{"compound": "monoclinic Cd2Hg3SeTe4", "space_group": "C2, no. 5", "method": "DFT (r2SCAN)", "mixing energy relative to Cd5SeTe4 and Hg5SeTe4 in the I-4 structure [meV per atom]": 1.618}
{"compound": "Cd4HgSeTe4", "space_group": "P1", "method": "DFT (LDA)", "remark": "doubtful: it includes the strain energy of another functional's geometry", "mixing energy relative to Cd5SeTe4 and Hg5SeTe4 in the I-4 structure [meV per atom]": 3.217}